Calculated properties

harmonic transition-state theory on r²SCAN+rVV10//rev-vdW-DF2 predicts that the conversion of adsorbed CH$_3$CH$_2$OH and adsorbed fluorine into adsorbed CH$_3$CH$_2$O and adsorbed HF on Mo(110) (remark: the same calculation in rev-vdW-DF2 missed its lab check on barriers) has a log10(k$_{rev}$/s⁻¹) at 300 °C, per site at unit coverages of 9.2.
harmonic transition-state theory on RPBE//rev-vdW-DF2 gives SiH$_4$* → SiH$_3$* + H* on Ru(10$\bar{1}$5) (remark: it probably has a faster way to split; no saddle, as the path falls straight to the products; a reactant or product has no intact minimum) a log10(k$_{rev}$/s⁻¹) at 300 °C, per site at unit coverages of 10.2.
harmonic transition-state theory on optB88-vdW//rev-vdW-DF2 predicts that the reaction SiF2I* → SiFI* + F* on Ni-terminated δ-Ni2Si(100) (axes b < a < c) (remark: the same calculation in rev-vdW-DF2 missed its lab check on barriers; an adsorbate has partly split) has a log10(k$_{rev}$/s⁻¹) at 300 °C, per site at unit coverages of 8.0.
harmonic transition-state theory on r²SCAN+rVV10//rev-vdW-DF2 predicts that the surface reaction Mo(CO)₃(ads) → Mo(CO)₂(ads) + CO(ads) on Mo/N-terminated β-Mo₂N(001) (remark: the same calculation in rev-vdW-DF2 missed its lab check on barriers; the surface itself rearranges; the saddle has no imaginary mode on a rigid slab) has a log10(k$_{rev}$/s⁻¹) at 300 °C, per site at unit coverages of 4.6.
harmonic transition-state theory on RPBE//rev-vdW-DF2 gives dissociation of adsorbed SiF$_2$I$_2$ into SiF$_2$I* and I* on Si-terminated CoSi$_2$(111) a log10(k$_{rev}$/s⁻¹) at 300 °C, per site at unit coverages of -1.9 and a log10 of the reactive uptake coefficient per gas-surface collision at T = 300 °C of -12.8.
harmonic transition-state theory on optB88-vdW//rev-vdW-DF2 predicts that the dissociation of adsorbed SiBr$_2$I into adsorbed SiBr$_2$ and adsorbed I on the Si-terminated (021) surface of C49-TiSi$_2$ (indexed with a < c < b) (remark: the same calculation in rev-vdW-DF2 missed its lab check on barriers; a lower path, on which other bonds change too, may exist; the barrier may be far too high, as the path may not begin at the reactant's lowest pose) has a log10(k$_{rev}$/s⁻¹) at 300 °C, per site at unit coverages of 3.8.
harmonic transition-state theory on r²SCAN+rVV10//rev-vdW-DF2 predicts that the reaction Al(N(CH3)2)(hfac)* → Al(N(CH3)2)* + hfac* on Al-terminated θ-CuAl2(001) (hfac: hexafluoroacetylacetonate) (remark: the same calculation in rev-vdW-DF2 missed its lab check on barriers; the surface itself rearranges; the barrier may be too low, as DFT didn't follow the whole path; the barrier may be far too high, as the path may not begin at the reactant's lowest pose) has a log10(k$_{rev}$/s⁻¹) at 300 °C, per site at unit coverages of 6.4.
harmonic transition-state theory on RPBE//rev-vdW-DF2 gives metal–ligand bond scission in the adsorbed Ir(acac)3 precursor giving surface-bound Ir(acac)2 and acac species on Ir(111) (acac: acetylacetonate) (remark: the barrier may be far too high, as the path may not begin at the reactant's lowest pose; DFT didn't follow the whole path) a log10(k$_{rev}$/s⁻¹) at 300 °C, per site at unit coverages of -1.6 and a log10 of the reactive uptake coefficient per gas-surface collision at T = 300 °C of -33.2.
harmonic transition-state theory on r²SCAN+rVV10//rev-vdW-DF2 gives the surface reaction Al(N(CH$_3$)$_2$)3(ads) + TaCl$_5$(ads) → Al(N(CH$_3$)$_2$)3Cl(ads) + TaCl$_4$(ads) on Al-terminated Al$_3$Ta(110) (remark: the same calculation in rev-vdW-DF2 missed its lab check on barriers; the program warned about an electronic state) a log10(k$_{rev}$/s⁻¹) at 300 °C, per site at unit coverages of -2.3.
harmonic transition-state theory on RPBE//rev-vdW-DF2 predicts that the elementary step AlClI$_3$* → AlClI$_2$* + I* at the Al/Ir-terminated (110) surface of IrAl (remark: the saddle has no imaginary mode on a rigid slab; further bonds break past the saddle) has a log10(k$_{rev}$/s⁻¹) at 300 °C, per site at unit coverages of 6.1.
harmonic transition-state theory on RPBE//rev-vdW-DF2 predicts that the elementary step AlHF* → AlF* + H* at the Al/Co-terminated (110) surface of CoAl has a log10(k$_{rev}$/s⁻¹) at 300 °C, per site at unit coverages of 11.7.
harmonic transition-state theory on optB88-vdW//rev-vdW-DF2 predicts that the reaction MoOI4* → MoI4* + O* on Si-terminated tetragonal MoSi2(112) (remark: the same calculation in rev-vdW-DF2 missed its lab check on barriers; an earlier saddle may be higher) has a log10(k$_{rev}$/s⁻¹) at 300 °C, per site at unit coverages of 8.2 and a log10 of the reactive uptake coefficient per gas-surface collision at T = 300 °C of 0.0.
harmonic transition-state theory on rev-vdW-DF2 predicts that the reaction chain-C6* → 2 CCC* on Si-terminated PtSi(011) (axes b < a < c) (chain-C6: a chain of bare carbon atoms) (remark: this method missed its lab check on barriers; the surface itself rearranges) has a log10(k$_{rev}$/s⁻¹) at 300 °C, per site at unit coverages of 7.4.
harmonic transition-state theory on RPBE//rev-vdW-DF2 predicts that the conversion of hexafluoroacetylacetonate and N$_2$H$_4$ to hexafluoroacetylacetone (enol) and NH$_2$NH on rhodium (211) (all species adsorbed) (Hhfac: hexafluoroacetylacetone (enol), hfac: hexafluoroacetylacetonate) has a log10(k$_{rev}$/s⁻¹) at 300 °C, per site at unit coverages of 8.5.
harmonic transition-state theory on RPBE//rev-vdW-DF2 gives Al-to-Rh ligand transfer on Al/Rh-terminated RhAl(110) (Al(CH$_3$CH(CH$_2$)CH$_3$)3Cl* + Rh(PF$_3$)$_2$* → Al(CH$_3$CH(CH$_2$)CH$_3$)2Cl* + Rh(CH$_3$CH(CH$_2$)CH$_3$)(PF$_3$)$_2$*) (remark: an adsorbate has partly split) a log10(k$_{rev}$/s⁻¹) at 300 °C, per site at unit coverages of -0.9.
harmonic transition-state theory on r²SCAN+rVV10//rev-vdW-DF2 predicts that the reaction CH3C* → CH3* + C* on Al/Sc-terminated Al3Sc(111) (remark: the same calculation in rev-vdW-DF2 missed its lab check on barriers; an adsorbed atom has sunk below the surface) has a log10(k$_{rev}$/s⁻¹) at 300 °C, per site at unit coverages of -5.5.
harmonic transition-state theory on optB88-vdW//rev-vdW-DF2 gives the elementary step CHC* → CH* + C* on TaSi$_2$(10$\bar{1}$2) with Si termination (remark: the same calculation in rev-vdW-DF2 missed its lab check on barriers; the surface itself rearranges) a log10(k$_{rev}$/s⁻¹) at 300 °C, per site at unit coverages of 6.6.
harmonic transition-state theory on optB88-vdW//rev-vdW-DF2 predicts that the reaction CH3CH(CH3)O* + NH3* → CH3CH(CH3)OH* + NH2* on N/Ti-terminated TiN(100) (remark: the same calculation in rev-vdW-DF2 missed its lab check on barriers; the saddle has no imaginary mode on a rigid slab; a lower minimum than the products' lies just after the saddle) has a log10(k$_{rev}$/s⁻¹) at 300 °C, per site at unit coverages of 13.1.
harmonic transition-state theory on optB88-vdW//rev-vdW-DF2 gives SiHN(CH$_3$)$_2$* → SiN(CH$_3$)$_2$* + H* on W(110) (remark: the same calculation in rev-vdW-DF2 missed its lab check on barriers) a log10(k$_{rev}$/s⁻¹) at 300 °C, per site at unit coverages of 7.6.
harmonic transition-state theory on rev-vdW-DF2 predicts that the bimolecular step Ti(N(CH$_3$)$_2$)2Cl$_2$(ad) + Al(CH$_3$)$_2$(ad) → Ti(N(CH$_3$)$_2$)2Cl(ad) + Al(CH$_3$)$_2$Cl(ad) on the Al-terminated Al$_3$Ti(110) slab (remark: this method missed its lab check on barriers; an adsorbate has partly split; further bonds break past the saddle) has a log10(k$_{rev}$/s⁻¹) at 300 °C, per site at unit coverages of 6.8.
harmonic transition-state theory on rev-vdW-DF2 gives the reaction Rh(Me-amd)(CO)2* → Rh(CO)2* + Me-amd* on Si-terminated MnP-type RhSi(011) (axes b < a < c) (Me-amd: N,N'-dimethylacetamidinate) (remark: this method missed its lab check on barriers; a lower minimum than the products' lies just after the saddle; no saddle, as the path falls straight to the products) a log10(k$_{rev}$/s⁻¹) at 300 °C, per site at unit coverages of 6.1.
harmonic transition-state theory on r²SCAN+rVV10//rev-vdW-DF2 gives the surface reaction SiH$_3$SiH$_2$SiH$_2$* → SiH$_2$SiH$_2$* + SiH$_3$* on the Si termination of TiSi(210) indexed with b < c < a (remark: the same calculation in rev-vdW-DF2 missed its lab check on barriers) a log10(k$_{rev}$/s⁻¹) at 300 °C, per site at unit coverages of 4.0.
harmonic transition-state theory on RPBE//rev-vdW-DF2 gives SiH$_3$OC(CH$_3$)(CHC(CH$_3$)(O))* → SiH$_2$OC(CH$_3$)(CHC(CH$_3$)(O))* + H* on Ni(111) (remark: it probably has a faster way to split; no saddle was found on the path; further bonds break past the saddle) a log10(k$_{rev}$/s⁻¹) at 300 °C, per site at unit coverages of 6.9 and a log10 of the reactive uptake coefficient per gas-surface collision at T = 300 °C of -5.6.
harmonic transition-state theory on r²SCAN+rVV10//rev-vdW-DF2 predicts that the surface reaction AlH(CH₃)₂(ads) + RuCl₄(ads) → AlH(CH₃)₂Cl(ads) + RuCl₃(ads) on Al-terminated RuAl(100) (remark: the same calculation in rev-vdW-DF2 missed its lab check on barriers; a bond is so stretched that an adsorbate may be little more than its pieces) has a log10(k$_{rev}$/s⁻¹) at 300 °C, per site at unit coverages of 6.6.